Simulation summary

MgNa$_{4}$Si$_{2}$Se$_{6}$ (C2, No. 5), -3% strain along the [100] axis, no transverse cell relaxation; PBEsol (remark: doubtful); hole effective mass (harmonic mean over directions) 1.189 m_e
ordered SnSe$_{0.4}$Te$_{0.6}$ (Immm, No. 71); PET-OMat-S (machine-learned potential); volume per atom 31 Å3/atom
MgAl (C2/m), on the lattice of MgGa; r2SCAN; ⟨d$_{NN}$⟩ 2.836 Å; average nearest-neighbor distance at the 11-coordinate Al site 2.943 Å
SnGe4S3Te2 (R3m), +1.6% biaxial strain in the (0001) plane; PBEsol; calculated lowest direct band-gap energy E$_{dir}$ 0.260 eV
AsTe (Fm-3m, No. 225), +3.6% shear deformation between [001] and [110]; PBEsol; electronic density of states near the Fermi level (within about 0.2 eV) 0.499 states/eV per atom; average v$_{F}$ 15.64 10⁵ m/s
HfZrAg8 (C2/m); HSE06; volume per atom 18 Å3/atom
SnFe$_{7}$ (I4/mmm, No. 139); PBEsol; volume per atom 12 Å3/atom
Ag$_{3}$RhCa$_{4}$ (R-3m, No. 166); vdW-DF-C09; electronic density of states near the Fermi level (within about 0.2 eV) 0.481 states/eV per atom
HfZnO$_{3}$ (Pnma, No. 62); HSE06; calculated lowest direct band-gap energy E$_{dir}$ 4.730 eV; median optical excitation energy 10.27 eV
LiHTe (Pmc2$_{1}$, No. 26), +0.75% (100) biaxial strain; BLYP; calculated VBM–CBM gap 1.9 eV
Ti$_{2}$HfC$_{2}$ (P3m1, No. 156), 5 GPa; HSE06; electronic density of states near the Fermi level (within about 0.2 eV) 0.216 states/eV per atom
InB$_{3}$N$_{3}$P (Amm2, No. 38), 6 GPa; HSE06; electronic density of states near the Fermi level (within about 0.2 eV) 0.234 states/eV per atom